crystal  symmetry  system  functional  electronic relative permittivity εel provided to AMSET
tetragonal SnGaAgSe4  I-4  -  perturbation theory (r2SCAN)  7.5
orthorhombic GaCuSeS  I2_12_12_1  -  perturbation theory (r2SCAN)  8.3
tetragonal MgSb2  I4_122  -  perturbation theory (r2SCAN)  13.2
monoclinic ZnSeO3·H2O  P2_1/c  -  perturbation theory (r2SCAN)  3.0
triclinic ZnCu2SiSe2S2  P1  temperature: 600, bands: hse06, carriers: holes, doping: 19  perturbation theory (r2SCAN)  7.5
hexagonal sodium antimonide  P6_3/mmc  -  perturbation theory (r2SCAN)  7.1
Ag2CdGeS4  Pna21  -  perturbation theory (r2SCAN)  6.3
PtSnSe  P213  temperature: 600, bands: hse06, carriers: holes, doping: 19  perturbation theory (r2SCAN)  21.7
orthorhombic ordered Mg0.5Hg0.5Se  Pmn2_1  -  perturbation theory (r2SCAN)  6.7
SrGa2N2  R-3m  -  perturbation theory (r2SCAN)  7.6
orthorhombic sodium metasilicate  Cmc2_1  -  perturbation theory (r2SCAN)  2.3
LaMg2ZnP3  P63/mmc  -  perturbation theory (r2SCAN)  9.0
orthorhombic ThSr3Se7  Imm2  -  perturbation theory (r2SCAN)  6.1
Sr2CaP2  Cmc21  -  perturbation theory (r2SCAN)  6.4
Pb2MgO3  Pnma  -  perturbation theory (r2SCAN)  5.4
Cu2SiSe3  Cc  -  perturbation theory (r2SCAN)  10.3